With PBEsol, we obtain for a Co-on-Pt substitution in platinum silicide (PtSi) (No. 62) (remark: not checked against measurements; the crystal distorts easily, so it may depend on the cell) an E$_f$ − E$_f$,min for Co sites, Pt-rich limit bounded by zero native defect formation energy of 0.00 eV, an E$_f$ − E$_f$,min for Co sites, Si-rich limit bounded by zero native defect formation energy of 0.00 eV and a ΔE$_f$ relative to the most stable Co site (midpoint chemical potentials) of 0.00 eV.
With PBEsol, we obtain for a Co-on-Si substitution in dinickel silicide (Ni$_2$Si) (No. 62) (remark: not checked against measurements) an E$_f$ − E$_f$,min for Co sites, Ni-rich limit bounded by zero native defect formation energy of 0.49 eV, an E$_f$ − E$_f$,min for Co sites, Si-rich limit bounded by zero native defect formation energy of 3.75 eV and a ΔE$_f$ relative to the most stable Co site (midpoint chemical potentials) of 2.12 eV.